| formula | symmetry | case | functional | remark | result |
|---|---|---|---|---|---|
| Ag2HgGeS2Se2 | Fmm2 | - | MVS | doubtful | harmonic mean of the directional hole effective masses 0.798 m₀ |
| tetragonal Ge2HfTiV2 | I4mm | - | PBEsol+DMFT | - | largest persistent d-electron local moment in the paramagnet 0.203 μ_B; instantaneous d-shell moment (maximum over sites) 1.857 μ_B; mass enhancement factor 1.231 |
| monoclinic Mo5Ti | P2/m | - | hybrid DFT (HSE06) | - | atomic volume 15.4 Å³ per atom |
| cubic Na6OTe2 | Fm-3m | - | DFT-PBEsol | - | K0 20 GPa |
| orthorhombic As2GaIn2Sb | Imm2 | - | DFT-PBEsol | - | atomic volume 28.2 Å³ per atom |
| CsLi2BiBr6 | R-3 | - | hybrid DFT (HSE06) | - | computed smallest direct gap 4.308 eV |
| monoclinic Au2Br4Cs5Rb | C2 | - | DFT (r2SCAN) | - | static εr 5.5 |
| monoclinic AlInS6Si2 | Cm | - | r²SCAN+D3(BJ) | - | conduction-band effective mass 0.43 m₀ |
| trigonal As2MgO6 | P-31m | under uniaxial strain of -2.4% in the [11-20] direction | DFT (LDA) | - | E_strain 5.188 meV atom⁻¹; σ (uniaxial, tension positive) -6.848 GPa |
| tetragonal CoFe2 | I4/mmm | under an applied pressure of 4 GPa | hybrid DFT (HSE06) | - | magnetic moment per atom 2.60 μB/atom |
| SbTe2 | C2/m | - | r²SCAN+D3(BJ)-ATM+SOC | doubtful: it includes the strain energy of another functional's geometry | formation energy -0.07 eV atom⁻¹ |
| hexagonal NiPZr | P-6m2 | - | DFT (LDA) | - | formation energy -1.29 eV atom⁻¹ |
| TaMoRu3Ag3 | P-6m2 | - | r²SCAN+D3(BJ) | - | formation energy 0.31 eV atom⁻¹ |
| HfSn2S4Se2 | Cm | -2.4% biaxial strain in the (001) plane | r²SCAN+D3(BJ) | - | E_strain 13.71 meV atom⁻¹; avg. in-plane stress (+ = tension) -3.941 GPa |
| monoclinic CdSSeZn | Cm | biaxially strained by -1% in the (001) plane | DFT-PBEsol | - | atomic volume 23.2 Å³ per atom |
| monoclinic Hf2S2Se4Ti | C2/m | - | r²SCAN+D3(BJ) | - | unit cell dimension a 13.53 Å; lattice constant b 3.648 Å; c-axis lattice parameter 8.890 Å; ρ_calc 6.219 g/cm^3; average distance from each atom to its closest neighbor 2.537 Å; lattice parameter β (conventional cell) 107.2 ° |